DFT results

Formula	Symmetry	Case	measured	Theory	Remark	Result
rhombohedral Ba2 H1 N1	R3m, rhombohedral	neutral native H interstitial (Hᵢ), supercell size: 28 atoms	-	mBEEF	-	net spin magnetic moment per cell 1 μB; largest single-site spin moment (m_max) 0.025 μB
tetragonal B2 Ba1 Ir1 Rh1 (100) surface	I-4m2, tetragonal	film thickness 3.9 Å	-	DFT (r2SCAN)	-	mean distance to the closest neighbouring atom 2.232 Å; vertical distance between the film's topmost and bottommost nuclei 2.463 Å; shortest interatomic distance 1.976 Å
tetragonal O5 Si1 Sr3	P4/ncc, tetragonal	Rb replacing Sr (Rb_Sr) (6-fold site), 1 in every 12 substituted	-	hybrid DFT (HSE06)	-	calculated maximum bandgap in the neighbourhood of the Fermi energy 4.726 eV; calculated highest occupied to lowest unoccupied eigenvalue gap 0.160 eV; largest single-site spin moment (m_max) 0.479 μB
Ta2Ru3Pd3	Pmmm	Ag substituting for Pd (next to 2 Pd, 6 Ru and 4 Ta), 1 in 12	-	DFT-PBEsol	-	density of electronic states g(E) within roughly 0.4 eV on either side of the Fermi level 0.724 states/eV per atom
tetragonal Cd2 Cs1 O8 Ti2 Tl3	P-4, tetragonal	-	-	mBJ	-	onset of the high-absorption region (α ≥ 10/μm) 3.748 eV; reflectivity R(λ = 589 nm) 12.44 %; RI at 589 nm 2.090; 589 nm extinction coefficient 0.000; RI at 193 nm 2.054; 193 nm extinction coefficient 1.136
monoclinic ordered In₀.₅Ga₀.₁₂₅Al₀.₃₇₅N	Cm, monoclinic	neutral N-site vacancy (V_N) (site 6 of 8), supercell size: 32 atoms	-	hybrid DFT (HSE06)	doubtful: the moment doesn't fit the electron count, so bands are partly filled on this k-mesh	calculated maximum bandgap in the neighbourhood of the Fermi energy 1.670 eV; calculated highest occupied to lowest unoccupied eigenvalue gap 0.000 eV; net spin magnetic moment per cell 0.500 μB; largest single-site spin moment (m_max) 0.082 μB
monoclinic ordered In₀.₂Ga₀.₈As (010) surface	Cm, monoclinic	film thickness 4.1 Å	-	hybrid DFT (HSE06)	-	ionization energy 5.62 eV
tetragonal Ag1 In12 Mg3	P4/mmm, tetragonal	neutral In-site vacancy (V_In) (site 3 of 5), 32-atom host supercell, chemical potentials taken from the elemental phases	-	DFT-PBEsol	-	E_form 0.54 eV
orthorhombic Ag1 Co3 Nb2 (010) surface	Ama2, orthorhombic	film thickness 8.3 Å	-	hybrid DFT (HSE06)	-	calculated band gap 0.00 eV
tetragonal Cr1 Na2 O4 (100) surface	I-42m, tetragonal	film thickness 5.5 Å	-	DFT (r2SCAN)	-	conduction band minimum below the vacuum level 3.26 eV
Ta6Zn7	R-3m	(10-11) surface, 4.3 Å film	-	hybrid DFT (HSE06)	doubtful: it includes the strain energy of another functional's geometry	surface energy σ 2.40 J m⁻²
hexagonal Al3 Cu1 Ti2	P6₃/mmc, hexagonal	-	-	PBEsol+DMFT	-	largest screened d-shell local moment in the paramagnetic phase 0.386 μB; highest instantaneous on-site magnetic moment of the d electrons 1.686 μB; ratio of the quasiparticle effective mass to the band mass 1.308
Au8 Cu2 Mn1	-	(110)-oriented slab, thickness ≈ 8 Å, indices referred to the ordered cell, Pd substituted for the outermost Au	-	DFT (r2SCAN)	-	E_vac − E_F 4.67 eV
trigonal Pb6 S5 Te1	P-3m1, trigonal	Bi replacing S (Bi_S) (site 2 of 3), 1 in every 15 substituted	-	DFT (r2SCAN)	-	cell length a 4.308 Å; lattice parameter c 21.21 Å; mean dopant–neighbour distance over the 6 closest atoms 3.162 Å; change in average atomic volume 1.741 %
orthorhombic Fe14 Mn1 Zn1	Cmmm, orthorhombic	-	-	DFT (r2SCAN)	-	density of electronic states g(E) within roughly 0.4 eV on either side of the Fermi level 0.749 states/eV per atom; DOS spin polarization near E_F -55.55 %; largest single-site spin moment (m_max) 3.278 μB
B4PAs2Sb	R3m	(11-20) surface, 8.5 Å film	-	DFT (LDA)	-	conduction band minimum below the vacuum level 4.88 eV
monoclinic Cu1 Ga1 O8 W2	C2/c, monoclinic	P replacing O (P_O) (next to 1 Cu and 2 W), 1 in every 32 substituted	-	DFT-PBEsol	-	net spin magnetic moment per cell 1 μB; largest single-site spin moment (m_max) 0.253 μB
trigonal Ag1 Co2 Cu2	P3m1, trigonal	-	-	vdW-DF-cx	-	density of electronic states g(E) within roughly 0.4 eV on either side of the Fermi level 0.750 states/eV per atom; DOS spin polarization near E_F -48.32 %; largest single-site spin moment (m_max) 1.559 μB
Sc4InAl	-	(11-20) film, about 7 Å thick, with Ga for the outermost Al	-	DFT (LDA)	-	E_vac − E_F 3.98 eV
triclinic Ag4 Au7 Pd1	P-1, triclinic	neutral Au-site vacancy (V_Au) (site 2 of 4), supercell size: 24 atoms	-	DFT (r2SCAN)	-	density of electronic states g(E) within roughly 0.4 eV on either side of the Fermi level 0.275 states/eV per atom
monoclinic ordered Sn₀.₃₇₅Ge₀.₄₃₇₅Si₀.₁₈₇₅	Pm, monoclinic	neutral native Si interstitial (Siᵢ), 32-atom host supercell, chemical potentials taken from the elemental phases	-	hybrid DFT (HSE06)	doubtful: it includes the strain energy of another functional's geometry	E_form 2.38 eV
cubic Al1 Co1 Hf1 Ru1	F-43m, cubic	Ga replacing Al (Ga_Al), 1 in every 8 substituted	-	r²SCAN+SOC	-	density of electronic states g(E) within roughly 0.4 eV on either side of the Fermi level 0.165 states/eV per atom
tetragonal Ir2 Ru1 W3 (101) surface	P4/mmm, tetragonal	film thickness 10.7 Å	-	HSE12s	-	calculated band gap 0.00 eV
Ba2SrCa	P4mm	neutral Ba-on-Sr antisite, 32-atom cell	-	DFT (r2SCAN)	-	density of electronic states g(E) within roughly 0.4 eV on either side of the Fermi level 1.337 states/eV per atom
Mg4ZnIn5	P4/mmm	(110) surface, 4.5 Å film	-	DFT (r2SCAN)	doubtful	density of electronic states g(E) within roughly 0.2 eV on either side of the Fermi level 0.474 states/eV per atom
monoclinic Au1 Ba1 Sc1 Te3 (110) surface	P2₁/m, monoclinic	film thickness 11.5 Å	-	DFT-PBEsol	-	conduction band minimum below the vacuum level 3.39 eV
monoclinic Ge2 N4 Si1	P2₁/m, monoclinic	Ga replacing Ge (Ga_Ge) (site 2 of 2), 1 in every 8 substituted	-	DFT-PBEsol	doubtful: the cell isn't fully relaxed	net spin magnetic moment per cell 0.677 μB; largest single-site spin moment (m_max) 0.158 μB
orthorhombic Ga6 La1 Ni3 Pt1	Amm2, orthorhombic	-	-	DFT (LDA)	doubtful: it includes the strain energy of another functional's geometry	formation energy per atom -0.59 eV per atom
monoclinic Cd3 S2 Se1 (010) surface	Cc, monoclinic	film thickness 10.9 Å	-	hybrid DFT (HSE06)	-	calculated minimum vertical band gap 2.274 eV
monoclinic Mo2 Re1 Se8 W1	Pm, monoclinic	two-dimensional (2D) nanosheet, 2-layer stack	-	rVV10	-	E_vac − E_F 4.02 eV
hexagonal Mg15 Sb1	P-6m2, hexagonal	neutral antisite Sb on the Mg sublattice (Sb_Mg) (site 2 of 5), Sb-rich case, periodic cell with 48 atoms	-	DFT-PBEsol	doubtful	E_form -0.52 eV
β-BiFeO₃ (100) surface	-	film thickness 5.5 Å	BiFeO3 (R3c): work function = 4.8 eV	DFT-PBEsol	not the ground state; doubtful	E_vac − E_F 4.31 eV